Simulation summary

HSE06-D3//r²SCAN+rVV10 gives AlMe2Cl adsorbed on amorphous Al2O3 with 7.2 F per nm² (adsorbed as the whole molecule, 0.90 per square nanometre) (remark: not checked against measurements; one small patch, and a learned potential made the glass; the surface is metastable, as it has a lower form; a bond of the surface opens) an adsorption energy referenced to ½ [Me2AlCl]2 of -1.30 eV.

rev-vdW-DF2//r²SCAN+rVV10 gives BH3 adsorbed on the α-quartz SiO2 (0001) surface (9.7 geminal silanols nm⁻²) (adsorbed as the whole molecule, 0.70 per square nanometre) (remark: the same calculation in r2SCAN+rVV10 missed its lab check) an adsorption energy referenced to half a gas-phase B2H6 molecule of 0.13 eV.

ωB97M-V//r²SCAN+rVV10 predicts that AlMe2Cl adsorbed on bare monoclinic WO3(001) (coverage 0.92 per nm², intact) (remark: not checked against measurements; at best metastable, as a reacted form is lower in r2SCAN+rVV10) has an adsorption energy referenced to ½ [Me2AlCl]2 of -0.97 eV.

rev-vdW-DF2 predicts that the atomic B adsorbate on the Cu(111) slab (2.0 B/nm², most stable site) (remark: this method missed its lab check on pure metals) has a boron adsorption energy ΔE_ads referenced to BH3(g) − 3/2 H2(g) (negative values are exothermic) of 0.97 eV.

RPBE on rescaled rev-vdW-DF2 geometries predicts that the B adatom on the Al-terminated RuAl(100) surface (1.4 B/nm², most stable site) (remark: the same calculation in rev-vdW-DF2 missed its lab check on pure metals) has a boron adsorption energy ΔE_ads referenced to BH3(g) − 3/2 H2(g) (negative values are exothermic) of 0.82 eV.

rev-vdW-DF2 predicts that atomic H on the Si-terminated C54-TiSi2(111) surface (axes a < b < c, 1.5 H atoms/nm², most stable site) (remark: this method missed its lab check on pure metals; the clean surface is partly reconstructed) has an adsorption energy per H atom with respect to H2 gas (negative when exothermic) of -0.28 eV.

r²SCAN+rVV10 gives the reaction As2(g) → As2* (adsorption of a growth species) on pristine mixed-dimer-terminated GaP(001)-2×4 (2.36 nm² surface cell) (remark: not checked against measurements; a bond of the slab itself opens) an adsorption energy (negative values indicate binding) of -3.85 eV.

ωB97M-V//r²SCAN+rVV10 gives dimethylaluminium chloride adsorbed on adsorbate-free GaN(10-10) (adsorbed as the whole molecule, 1.01 per square nanometre) (remark: not checked against measurements; at best metastable, as a reacted form is lower in r2SCAN+rVV10) an adsorption energy referenced to ½ [Me2AlCl]2 of -2.36 eV.

ωB97M-V//r²SCAN+rVV10 predicts that AlCl3 adsorbed on AlN(10-10), with one NH2 on each top Al and one H on each top N (coverage 1.08 per nm², intact) (remark: not checked against measurements) has an adsorption energy referenced to half a gas-phase Al2Cl6 molecule of -1.81 eV.

vdW-DF2 predicts that AlMe3 adsorbed on bare θ-TaN(0001), ending in Ta (adsorbed as the whole molecule, 1.12 per square nanometre) (remark: the same calculation in r2SCAN+rVV10 missed its lab check; the surface is metastable, as it has a lower form; at best metastable, as a reacted form is lower in r2SCAN+rVV10) has an adsorption energy relative to ½ Al2Me6 of -0.93 eV.

rev-vdW-DF2 gives the H adatom on the Si-terminated Mo3Si(110) surface (1.5 H/nm², most stable site) (remark: this method missed its lab check on pure metals) an adsorption energy per H atom with respect to H2 gas (negative when exothermic) of -0.09 eV.

r²SCAN+rVV10 on rescaled rev-vdW-DF2 geometries predicts that the P adatom on the Al-terminated Al3Ta(110) surface (1.4 P/nm², most stable site) (remark: the same calculation in rev-vdW-DF2 missed its lab check on pure metals) has a phosphorus adsorption energy ΔE_ads referenced to PH3(g) − 3/2 H2(g) (negative values are exothermic) of -0.75 eV.